Calculated properties

Task: estimate the r2SCAN+rVV10 result for MgSn2S2Se (space group Immm).
Answer: calculated electronic band gap 0.19 eV